| Formula | Symmetry | measured | Functional | Result |
|---|---|---|---|---|
| CaAl₂O₄ (calcium aluminum oxide) | No. 11 | CaAl2O4 (P21/c): formation enthalpy -2326.3 kJ/mol (298.15 K) | r2SCAN meta-GGA | E_form -3.3 eV per atom |
| MgZn₂P₂ (magnesium zinc phosphide) | No. 164 | - | HSE06 with spin-orbit coupling where it matters | effective mass of electrons 0.23 m₀ |